DFT results

## HgPt2Se3 (P-3m1), r2SCAN structure
r2SCAN + Boltzmann transport with a constant mean free path results
remark: this method missed its lab check; the bands' parts of the mean Hall coefficient nearly cancel, so unequal scattering could change even its sign
ordinary weak-field Hall coefficient at 295 K (negative if electron-like) (field along a): -14.9 ×10⁻¹⁰ m³/C
ordinary weak-field Hall coefficient at 295 K (negative if electron-like) (field along c): -35.5 ×10⁻¹⁰ m³/C
ordinary weak-field Hall coefficient at 295 K (negative if electron-like) (averaged over directions): -21.7 ×10⁻¹⁰ m³/C

## Ga5Pd13 (C2/m), structure optimized with r2SCAN, axes chosen so that a > c > b
r2SCAN+SOC + Boltzmann transport with a constant relaxation time results
remark: the same calculation in r2SCAN missed its lab check on Hall coefficients for a constant mean free path
ordinary weak-field Hall coefficient at 295 K (negative if electron-like) (averaged over directions): -1.87 ×10⁻¹⁰ m³/C

## antiperovskite AlY3C, geometry optimized at the r²SCAN level
r2SCAN+SOC + Boltzmann transport with a constant relaxation time results
remark: the same calculation in r2SCAN missed its lab check on Hall coefficients for a constant mean free path; its Fermi surface is small, so slight doping could change this greatly
ordinary weak-field Hall coefficient at 295 K (negative if electron-like): -271 ×10⁻¹⁰ m³/C

## Nb5Ni4P4 (I4/m), r2SCAN structure
r2SCAN + Boltzmann transport with a constant relaxation time results
remark: this method missed its lab check on Hall coefficients for a constant mean free path; a component's sign depends on the scattering that is assumed
ordinary weak-field Hall coefficient at 295 K (negative if electron-like) (field along a): 0.508 ×10⁻¹⁰ m³/C
ordinary weak-field Hall coefficient at 295 K (negative if electron-like) (field along c): -0.767 ×10⁻¹⁰ m³/C
ordinary weak-field Hall coefficient at 295 K (negative if electron-like) (averaged over directions): 0.083 ×10⁻¹⁰ m³/C

## Al9Rh2 (P2_1/c), relaxed using the r2SCAN functional, a the shortest axis and c the longest
PBEsol + Boltzmann transport with a constant relaxation time results
remark: the same calculation in r2SCAN missed its lab check on Hall coefficients for a constant mean free path
ordinary weak-field Hall coefficient at 295 K (negative if electron-like) (averaged over directions): 3.04 ×10⁻¹⁰ m³/C

## MgSr (Pm-3m), geometry optimized at the r²SCAN level
LAK + Boltzmann transport with a constant mean free path results
remark: the same calculation in r2SCAN missed its lab check
ordinary weak-field Hall coefficient at 295 K (negative if electron-like): 0.981 ×10⁻¹⁰ m³/C

## L12 Pb3La, geometry optimized at the r²SCAN level
r2SCAN+SOC + Boltzmann transport with a constant relaxation time results
remark: the same calculation in r2SCAN missed its lab check on Hall coefficients for a constant mean free path; the mean Hall coefficient's sign depends on the scattering that is assumed
ordinary weak-field Hall coefficient at 295 K (negative if electron-like): 3.81 ×10⁻¹⁰ m³/C

## Rh7Sc4Ge6 (Im-3m), geometry optimized at the r²SCAN level
HSE06 + Boltzmann transport with a constant mean free path results
remark: the same calculation in r2SCAN missed its lab check
ordinary weak-field Hall coefficient at 295 K (negative if electron-like): 3.42 ×10⁻¹⁰ m³/C

## C15 Ir2Sc, geometry optimized at the r²SCAN level
HSE06 + Boltzmann transport with a constant mean free path results
remark: the same calculation in r2SCAN missed its lab check; the lattice has imaginary phonons at 295 K in one or more functionals; the mean Hall coefficient's sign depends on the scattering that is assumed
ordinary weak-field Hall coefficient at 295 K (negative if electron-like): 4.69 ×10⁻¹⁰ m³/C

## Hg4Ni (Im-3m), geometry optimized at the r²SCAN level
PBEsol + Boltzmann transport with a constant mean free path results
remark: the same calculation in r2SCAN missed its lab check
ordinary weak-field Hall coefficient at 295 K (negative if electron-like): 6.68 ×10⁻¹⁰ m³/C

## Lu3Ge4 (Cmcm), relaxed using the r2SCAN functional, a the shortest axis and c the longest
r2SCAN+SOC + Boltzmann transport with a constant relaxation time results
remark: the same calculation in r2SCAN missed its lab check on Hall coefficients for a constant mean free path
ordinary weak-field Hall coefficient at 295 K (negative if electron-like) (field along a): 5.52 ×10⁻¹⁰ m³/C
ordinary weak-field Hall coefficient at 295 K (negative if electron-like) (field along b): 10.4 ×10⁻¹⁰ m³/C
ordinary weak-field Hall coefficient at 295 K (negative if electron-like) (field along c): 8.49 ×10⁻¹⁰ m³/C
ordinary weak-field Hall coefficient at 295 K (negative if electron-like) (averaged over directions): 8.15 ×10⁻¹⁰ m³/C

## LiCa2Ge3 (Pnnm), r2SCAN structure, axes c < a < b
HSE06 + Boltzmann transport with a constant relaxation time results
remark: the same calculation in r2SCAN missed its lab check on Hall coefficients for a constant mean free path; so anisotropic that a polycrystal's value can lie far from the mean; numerically unsure, as it hardly conducts in one direction
ordinary weak-field Hall coefficient at 295 K (negative if electron-like) (field along a): 4.01 ×10⁻¹⁰ m³/C
ordinary weak-field Hall coefficient at 295 K (negative if electron-like) (field along b): 12.7 ×10⁻¹⁰ m³/C
ordinary weak-field Hall coefficient at 295 K (negative if electron-like) (field along c): 12.5 ×10⁻¹⁰ m³/C
ordinary weak-field Hall coefficient at 295 K (negative if electron-like) (averaged over directions): 9.75 ×10⁻¹⁰ m³/C

## MoTaN (P4/nmm), geometry optimized at the r²SCAN level
r2SCAN+SOC + Boltzmann transport with a constant relaxation time results
remark: the same calculation in r2SCAN missed its lab check on Hall coefficients for a constant mean free path; the lattice has imaginary phonons at 295 K in one or more functionals; so anisotropic that a polycrystal's value can lie far from the mean
ordinary weak-field Hall coefficient at 295 K (negative if electron-like) (field along a): -0.262 ×10⁻¹⁰ m³/C
ordinary weak-field Hall coefficient at 295 K (negative if electron-like) (field along c): -0.956 ×10⁻¹⁰ m³/C
ordinary weak-field Hall coefficient at 295 K (negative if electron-like) (averaged over directions): -0.493 ×10⁻¹⁰ m³/C

## Ga9Pd2Lu3 (Immm), relaxed using the r2SCAN functional, a the shortest axis and c the longest
PBEsol + Boltzmann transport with a constant mean free path results
remark: the same calculation in r2SCAN missed its lab check; a component's sign depends on the scattering that is assumed
ordinary weak-field Hall coefficient at 295 K (negative if electron-like) (field along a): 2.00 ×10⁻¹⁰ m³/C
ordinary weak-field Hall coefficient at 295 K (negative if electron-like) (field along b): -4.63 ×10⁻¹⁰ m³/C
ordinary weak-field Hall coefficient at 295 K (negative if electron-like) (field along c): 2.60 ×10⁻¹⁰ m³/C
ordinary weak-field Hall coefficient at 295 K (negative if electron-like) (averaged over directions): -0.009 ×10⁻¹⁰ m³/C

## LuRh4B4 (P42/nmc), r2SCAN structure
LAK + Boltzmann transport with a constant relaxation time results
remark: the same calculation in r2SCAN missed its lab check on Hall coefficients for a constant mean free path
ordinary weak-field Hall coefficient at 295 K (negative if electron-like) (field along a): -0.604 ×10⁻¹⁰ m³/C
ordinary weak-field Hall coefficient at 295 K (negative if electron-like) (field along c): -2.40 ×10⁻¹⁰ m³/C
ordinary weak-field Hall coefficient at 295 K (negative if electron-like) (averaged over directions): -1.20 ×10⁻¹⁰ m³/C

## InPtY (P-62m), geometry optimized at the r²SCAN level
HSE06 + Boltzmann transport with a constant relaxation time results
remark: the same calculation in r2SCAN missed its lab check on Hall coefficients for a constant mean free path; so anisotropic that a polycrystal's value can lie far from the mean
ordinary weak-field Hall coefficient at 295 K (negative if electron-like) (field along a): 2.26 ×10⁻¹⁰ m³/C
ordinary weak-field Hall coefficient at 295 K (negative if electron-like) (field along c): 14.9 ×10⁻¹⁰ m³/C
ordinary weak-field Hall coefficient at 295 K (negative if electron-like) (averaged over directions): 6.49 ×10⁻¹⁰ m³/C